Calculated properties

amorphous InGaZnO4 with 6.9 OH per nm², band of the rock of SiH2 bonded to two O (mixed with the skeletal bend at SiH2 bonded to two O; one mode per cell) at the reacting site after the step O-H* + O-SiH3* → (O)2SiH2* + H2 (earlier: SiH3(NiPr2) binds at O-H and loses NiPr2 as HNiPr2), 1.2 nm² cell
functional: GGA-PBEsol
remark: not checked against measurements; one small patch, and a learned potential made the glass; the product may have lower forms; rough, from few k-points
infrared intensity per cell, sum of the two in-plane polarizations: 140 km/mol

clean m-HfO2(-111), Cl atom (in Cl5W; bonded to W, and to Hf of the surface; one of 2 alike) of reacted WCl6 (split into Cl5W (on Hf and O) and Cl (on Hf)), areal coverage of 0.76 per square nanometer
functional: r²SCAN ΔSCF on r²SCAN+rVV10 geometries
remark: not checked against measurements; other products may be lower
Cl 2p3/2 XPS chemical shift referenced to the Cl atom bonded to W in the free WCl6 molecule: -1.59 eV
initial-state contribution to the Cl 2p3/2 core-level shift relative to Cl bonded to W in gas-phase WCl6: -0.74 eV
final-state relaxation contribution to the Cl 2p3/2 chemical shift from chlorine bonded to tungsten in the free WCl6 molecule: -0.85 eV

gaseous Zn(dmae), name: (2-dimethylaminoethoxo)zinc
functional: binary-encounter-Bethe (BEB) theory on G0W0 levels//ωB97X-D3(BJ)
remark: not checked against measurements
electron energy at the ionization cross section maximum: 82 eV

ordered Sc0.125Al0.875N in No. 8, Pb-on-Sc substitution, ordered phase of the alloy
functional: DD-RSH-CAM
remark: spin-orbit coupling matters here, and is left out; a charge may not be stable; this method missed its lab check
(0/+) defect level above the top of the valence band: 4.36 eV
(0/+) defect level below the bottom of the conduction band: 1.64 eV
(−/0) defect level above the top of the valence band: 4.41 eV
(−/0) defect level below the bottom of the conduction band: 1.59 eV

Mo(110)-(2×1) with 0.5 ML of O in threefold hollow sites, C atom (in CH3; bonded to 3 H, and to 2 Mo of the surface) of reacted Hf(MeCp)2Me(OMe) (split into C13H17HfO (on Mo and O) and CH3 (on Mo)), areal coverage of 0.55 per square nanometer
functional: RPBE ΔSCF on r²SCAN+rVV10 geometries
remark: its lab check passed, but had no case like this; other products may be lower
C 1s core-level binding energy relative to EF (calibrated against one experimental peak): 283.56 eV

reaction in which H2O2 keeps its own O–O bond while splitting the Hf–O bond of Hf(OSiH3)2(OH)–OSiH3 (a cluster model of hafnium silicate) in water, 1 M etchant, 3 extra explicit solvent waters, competing path to the lowest found, bond from metal to incoming group forms first
functional: PBE0-D3(BJ)/SMD//B3LYP-D4
remark: this method missed its lab check; the metal has fewer neighbors than in many solids, so may react far more easily than its film; the metal may hold too few waters; ωB97M-V's barriers on metals are below measured ones; forms with a further bridge, which can be much lower, were left out
ΔG‡ at 25 °C (maximum rise in G from the reactants or any prior minimum): 54.0 kJ mol⁻¹

reaction Ti(CH3)Cp2* → Ti(CH3)(Cp)* + (Cp)* on Si/Ti-terminated Ti5Si3(0001)
functional: rev-vdW-DF2
remark: the program warned about an electronic state; an earlier saddle may be higher
breaking Ti-C bond distance at the TS: 2.98 Å
transition-state imaginary-mode wavenumber with immobile slab atoms, sign dropped: 114 cm^-1
Bader charge on the adsorbate in the transition state (net): -0.92 e
ZPE correction to Ea,fwd: 0.08 eV

dissociation of adsorbed N2H4 into 2 NH2* on Ru(10-15) precovered with 1.8 EtCp nm⁻², slab cell with a surface area of 1.69 nm²
functional: optB88-vdW//rev-vdW-DF2
remark: the same calculation in rev-vdW-DF2 missed its lab check on clean surfaces' barriers; the clean surface's cell may differ in width
ΔEa,app (covered − clean), with gas-phase reference states: 0.47 eV

NiSi2 in No. 225, bound H–vacancy pair, with the vacancy on the Ni site,
functional: RPBE on rescaled r²SCAN geometries
remark: not checked against measurements
log10 of the vacancy concentration per host atom required to trap 50% of the H at 100 °C: -10.0
log10 of the vacancy concentration per host atom required to trap 50% of the H at 400 °C: -5.6
log10 of the vacancy concentration per host atom required to trap 50% of the H at 800 °C: -3.6

Si2N2O (amorphous, surface groups per nm²: 1.7 NH2, 3.4 OH, 3.4 NH), etch step (*N)(*O)2Si(NH2) + HF(g) + NH3(g) → (*N)(*O)SiF(NH2) + *OH + NH3(g) (HF breaking the Si-O back bond, with NH3 as the proton's relay), Si site, starting coordination 2 O (1.63, 1.64 Å) + 2 N (1.71, 1.72 Å), rupture of the 1.63 Å bond, lateral cell area 1.18 nm²
functional: r²SCAN+rVV10
remark: not checked against measurements; its edge-sharing tetrahedra may be unusually reactive; one patch of a glass that a learned potential made; one site of one small amorphous model; the surface is metastable, as it has a lower form
E(separated products) − E(separated reactants): -0.36 eV
reaction energy ΔEr (free reactants to adsorbed products, desorption excluded): -1.24 eV

C2H6 adsorbed on the clean GaAs(110) surface, molecular adsorption, coverage 0.74 nm⁻²
functional: r²SCAN+rVV10
energy cost of deforming the surface to its adsorbed geometry: 0.00 eV
energy cost of distorting the adsorbate from its free geometry to its adsorbed geometry: 0.01 eV
interaction energy of the deformed adsorbate and surface: -0.29 eV
nonlocal dispersion contribution to the adsorption energy: -0.16 eV

CdS in No. 216, pure shear stress on the (111) plane in the [11-2] direction
functional: RPBE
true shear stress at a shear strain of 42%: 2.72 GPa
true shear stress at a shear strain of 45.5%: 2.85 GPa
true shear stress at a shear strain of 49%: 2.92 GPa
true shear stress at a shear strain of 52.5%: 2.88 GPa
true shear stress at a shear strain of 56%: 2.48 GPa

amorphous Ga-Zn oxide (Ga:Zn = 1:5), Zn atom (bonded to 4 O; 3.38 Å from the defect) at an O vacancy (charge +2; the missing O was bonded to 2 Ga and 1 Zn; nearest metals Ga at 2.1 Å, Zn at 2.6 Å, Zn at 3.0 Å, Ga at 3.3 Å and Zn at 3.4 Å)
functional: LAK on r²SCAN geometries
remark: such values missed their lab check; a learned potential made the glass
⁶⁷Zn NQCC (C_Q): 23.3 MHz

alpha-GaN, F-on-N substitution neighboring a Fe-on-Ga substitution, charge +1, spin 2, about Cs symmetry, nucleus: N with 3 Ga at 1.91 to 1.94 Å and 1 Fe at 1.95 Å, 1.95 Å from the atom with the most spin
functional: DD-PBE0 on HSE06 geometries
¹⁴N Fermi contact hyperfine constant: 2.16 MHz
dipolar hyperfine coupling T of ¹⁴N (A∥ = A_iso + 2T): 0.55 MHz
quadrupolar coupling constant CQ for nitrogen-14: -1.18 MHz
N↑ − N↓ in the atom's Voronoi cell: 0.099 electrons

monoclinic ZrO2, Ir-on-Zr substitution, charge +1, spin 1, about C1 symmetry, nucleus: O with 1 Ir at 1.98 Å and 2 Zr at 2.20 to 2.22 Å, 1.98 Å from the atom with the most spin
functional: HSE06
remark: the ground state is unsure
¹⁷O isotropic hyperfine coupling constant: -5.03 MHz
anisotropic ¹⁷O hyperfine coupling constant b (A∥ = a + 2b): -9.41 MHz
electric quadrupole interaction constant eQV_zz/h of O-17: -6.70 MHz
quadrupolar asymmetry parameter ηQ: 0.34
N↑ − N↓ in the atom's Voronoi cell: 0.104 electrons
s-orbital spin population in the atom's PAW sphere: 0.002 electrons

aqueous HF + H3O⁺ etch step on an oxidized Hf nitride surface (cluster Hf(OH)3-NH2, Hf-N bond broken), with 3 extra waters treated explicitly, 1 mol L⁻¹ preassembled etchant, metal first coordinates the incoming group
functional: ωB97M-V/SMD//B3LYP-D4
remark: this method missed its lab check; the change with temperature is unreliable; the metal has fewer neighbors than in many solids, so may react far more easily than its film; the metal may hold too few waters; ωB97M-V's barriers on metals are below measured ones
ΔG‡ at 80 °C (maximum rise in G from the reactants or any prior minimum): 40.7 kJ mol⁻¹
log10 of the Eyring rate constant per bond (s⁻¹) at 80 °C and 1 M preassociated etchant: 6.8

amorphous In-Ga-Zn oxide (In:Ga:Zn = 3:2:1), Ga atom (bonded to 5 O at 1.88 to 2.32 Å), defect-free, quenched sample 5
functional: HSE06 on r²SCAN geometries
remark: such values missed their lab check; a learned potential made the glass
quadrupole interaction constant C_Q of the ⁷¹Ga nucleus: -17.6 MHz

4H-SiC, Mg-on-Si substitution neighboring F in an interstitial position, 4H polytype, charge state -1, C1 symmetry, close to Cs
functional: HSE06 at r²SCAN's lattice
remark: the structure changed as it relaxed; further local modes may be missing
F-C bond distance at the defect site: 1.409 Å
Mg-F bond distance at the defect site: 1.776 Å

a-SiO2 with a surface fluorine concentration of 4.1 at./nm², etch step (*O)2SiF2 + COF2(g) → (*O)SiF3 + *OCOF (COF2 breaking the Si-O back bond; once the site has reacted with 1 HF), Si site, starting coordination 2 F (1.56, 1.57 Å) + 2 O (1.60, 1.60 Å), rupture of the 1.60 Å bond, lateral cell area 1.45 nm²
functional: rev-vdW-DF2//r²SCAN+rVV10
remark: not checked against measurements; one patch of a glass that a learned potential made; one site of one small amorphous model; the surface is metastable, as it has a lower form
ΔE_ads prior to reaction (< 0 when bound): -0.36 eV
product energy minus the sum of the isolated reactant energies: -0.53 eV
reaction energy ΔE at the best site identified (product minus isolated reactants): -0.65 eV

SiH2I on CH2CHCH2-precovered (2.9 nm⁻²) Ni-terminated δ-Ni2Si(100), b<a<c, slab cell with a surface area of 1.05 nm²
functional: rev-vdW-DF2
net atoms-in-molecules (AIM) charge of the adsorbate: 0.01 e
work function shift upon adsorption: 0.12 eV
highest unscaled harmonic adsorbate frequency ω_max: 2096 cm^-1

SiHMe3 adsorbed on θ-TaN(0001), with a full layer of NH in the places of the next N, molecular adsorption, coverage 1.12 nm⁻²
functional: r²SCAN+rVV10
remark: an idealized termination
shortest non-bonded adsorbate H to surface H distance: 2.08 Å

wurtzite AlN in No. 186, Be-on-Al substitution neighboring a Zr-on-Al substitution, charge +1, spin 1/2, about C1 symmetry, nucleus: N with 3 Al at 1.88 to 1.89 Å, with the most spin
functional: HSE06
¹⁴N Fermi contact hyperfine constant: 22.5 MHz
dipolar hyperfine coupling T of ¹⁴N (A∥ = A_iso + 2T): 35.5 MHz
quadrupolar coupling constant CQ for nitrogen-14: 5.70 MHz
quadrupolar asymmetry parameter ηQ: 0.01
N↑ − N↓ in the atom's Voronoi cell: 0.771 electrons
s-orbital spin population in the atom's PAW sphere: 0.018 electrons

homogeneous gas reaction in which WCl5 and GeH4 swap ligands to yield WHCl4 and GeH3Cl
functional: PW6B95-D3(BJ)//ωB97X-D3(BJ)
remark: not checked against measurements; strong spin-orbit coupling is left out
H(products) − H(reactants) at 298 K: 22.0 kJ mol⁻¹

monoclinic HfO2(010) sandwiched between TiN(001) electrodes, Ti atom (bonded to 4 N at 2.00 to 2.09 Å, 1 F at 2.27 Å and 1 O at 2.29 Å; bonded to the added F; in the electrode's outer plane) at F on N's site (in the electrode's outer plane) in a stack
functional: r²SCAN ΔSCF
remark: atoms' shifts narrowly missed their lab check; one small model of the interface; the stack has a lower, rebuilt form
Ti 2p binding energy shift with respect to the same atom without the defect: -0.18 eV

zinc-blende GaP in No. 216, Rh-on-Ga substitution, lowest-energy configuration for each charge state
functional: DD-r²SCAN
remark: not checked against measurements
lowest eigenvalue of the elastic dipole tensor in charge state +1, with the Fermi level at the VBM (positive for lattice expansion): -4.3 eV
intermediate principal component of the defect elastic dipole in charge state +1, Fermi energy at the valence-band maximum, positive for a defect that expands the host: -3.9 eV
largest elastic dipole eigenvalue at charge +1, Fermi energy at the valence-band maximum (positive if the lattice expands): 2.7 eV

(01-12) surface of α-AlF3 at its hexacoordinate site, reaction Al* + 3 F* + SiBr4(g) → Al vacancy + AlF2Br(g) + SiFBr3(g) at a top Al atom (originally bonded to 6 F), 1.92 nm² slab cell
functional: r²SCAN+rVV10
remark: this method missed its lab check on which materials etch
overall reaction energy, normalized per atom removed: 5.43 eV

α-Al2O3 in No. 167, Co-on-Al substitution, total magnetization (μB): 0 for q = 0, 1 for q = -1, metastable minimum for q = -1
functional: r²SCAN
remark: a lower electronic state was found; this method missed its lab check
(−/0) defect level above the top of the valence band: 3.56 eV
(−/0) defect level below the bottom of the conduction band: 3.59 eV

wurtzite AlN with Mg on 8.33% of the cation sites and Si on 8.33% of the cation sites, (0001) film at 0% biaxial strain, one quasi-random Al40Mg4Si4N48 cell, uniform polarization reversal through the layered hexagonal structure
functional: HSE06 on r²SCAN+rVV10 geometries
remark: not checked against measurements
ferroelectric switching barrier: 417.6 meV per formula unit

a-GaZnO (Ga:Zn = 5:1), 13 O atoms (those within 4 Å of the defect) at an O vacancy holding one H (charge +1; as H on metal; the missing O was bonded to 2 Ga and 1 Zn; nearest metals Ga at 1.8 Å, Ga at 2.2 Å, Zn at 2.4 Å, Ga at 2.9 Å and Ga at 3.1 Å)
functional: r²SCAN
remark: not checked against measurements; a learned potential made the glass; without the cell's charged background, about 0.2 eV higher per unit of positive charge
mean initial-state O 1s core-level shift (CLS) in binding energy vs. the same atoms without the defect: 0.07 eV

galena (PbS), Mg in an interstitial position
functional: HSE06 + a hydrogenic model with r²SCAN's band mass
remark: a lower state may be missing; spin-orbit coupling matters here, and is left out; this method missed its lab check
(+/2+) defect level above the top of the valence band: 0.80 eV
(+/2+) defect level below the bottom of the conduction band: 0.00 eV
(0/+) defect level above the top of the valence band: 0.80 eV
(0/+) defect level below the bottom of the conduction band: 0.00 eV

ordered AlSb0.5As0.5 in No. 115, C in an interstitial position, ordered phase of the alloy
functional: HSE06
remark: a lower state may be missing; this method missed its lab check
upper limit of the stable charge-state range: 1 e
lowest stable charge state: -1 e

Mn monomer on Hf(0001)
functional: transition-state theory on RPBE with PBEsol's prefactor
remark: the same calculation in r2SCAN+rVV10 missed its lab check on barriers; the adatom is metastable, as it's lower once it enters or rearranges the surface; the slab's magnetism may be an artefact
hop frequency per pathway in the easiest direction at 25 °C: 7.9e+10 s⁻¹